First-principles data

compound; symmetry; theory; result
BP; P-6m2, No. 187; PET-OMat-S (machine-learned potential); energy relative to zinc blende 1319 meV/atom
TaW7; Im-3m, No. 229; PBEsol; formation enthalpy -0.05 eV per atom
LaNiO3; R-3c, No. 167; PBEsol; "electronic density of states near the Fermi level (within about 0.2 eV) 0.358 states/eV per atom; spin polarisation of the electronic states near the Fermi level -23.74 %; maximum local spin moment 0.189 μB"
In3AlN4; P3m1, No. 156; PBEsol; "ρ 6.243 g/cm3; mean NN distance 2.051 Å; a 3.425 Å; c-axis lattice parameter 11.19 Å; average distance from the In site to its 4 nearest neighbors 2.134 Å"